| compound | symmetry | case | theory | remark | result |
|---|---|---|---|---|---|
| AuCuIn2S4 | I-4 | - | r2SCAN+D3(BJ) | - | average volume per atom 22.3 Å3/atom |
| cubic GaY2Ag intermetallic | Fm-3m | - | r2SCAN | without LO-TO splitting | highest phonon wavenumber at q = 0 (without LO–TO splitting) 155 cm^-1 |
| tetragonal YScHf intermetallic | I4mm | - | SevenNet-l3i5 (machine-learned potential) | - | elastic constant C44 19.13 GPa; Hill-averaged Poisson ratio 0.391; isotropic aggregate VP 3.660 km s⁻¹; speed of sound (shear waves, polycrystal) 1.551 km s⁻¹; ΘD (elastic) 176.4 K |
| rhombohedral scandium silver selenide ScAgSe2 | R3m | - | HISS | - | theoretical minimum direct band gap 2.934 eV |
| tetragonal Ti2HfRh3 intermetallic | P4/mmm | constrained to the Ti2NbRh3 lattice | HSE06 | - | DOS within ~0.2 eV of EF 0.676 states/eV per atom |
| tetragonal barium aluminum telluride BaAl2Te4 | I422 | - | r2SCAN | - | elastic constant C33 62.77 GPa; elastic constant C44 17.97 GPa; Hill-averaged Poisson ratio 0.241; isotropic aggregate VP 3.112 km s⁻¹; speed of sound (shear waves, polycrystal) 1.817 km s⁻¹; ΘD (elastic) 181.6 K |
| rhombohedral strontium gold phosphide Sr2AuP | R3m | - | BLYP | - | speed of sound (shear waves, polycrystal) 1.762 km s⁻¹; ΘD (elastic) 181.4 K |
| orthorhombic palladium boride Pd2B | Pnnm | ε_[001] = +2%, uniaxial | MN15-L | - | DOS within ~0.2 eV of EF 0.260 states/eV per atom |
| tetragonal YZr3 intermetallic | P4/mmm | - | r2SCAN-L | doubtful: it includes the strain energy of another functional's geometry | ΔEf 0.10 eV/atom |
| rhombohedral SnB2TiO6 | R-3 | - | r2SCAN+rVV10 | - | average volume per atom 11.0 Å3/atom |
| tetragonal HfPdCuSn2 intermetallic | I-4m2 | - | r2SCAN+SOC | - | ΔEf -0.11 eV/atom |
| hexagonal niobium palladium germanide NbPdGe | P-62m | - | MACE-MPA-0 (machine-learned potential) | - | average volume per atom 16.0 Å3/atom |
| tetragonal ScCu2Ga intermetallic | P4/mmm | - | HSE06 | - | ΘD (elastic) 256.5 K |
| hexagonal tantalum zinc aluminum nitride Ta4ZnAlN2 | P-6m2 | - | PET-OMat-S (machine-learned potential) | - | elastic constant C44 113.8 GPa; Hill-averaged Poisson ratio 0.327; isotropic aggregate VP 4.663 km s⁻¹; speed of sound (shear waves, polycrystal) 2.364 km s⁻¹; ΘD (elastic) 327.1 K |
| monoclinic ordered Mg0.25Cd0.25Zn0.5Te0.5S0.5 | Cm | - | r2SCAN | - | average ε∞ 6.097; directionally averaged long-wavelength refractive index 2.469 |
| rhombohedral AsSb3STe5 | R3m | - | optB88-vdW | - | average volume per atom 30.9 Å3/atom |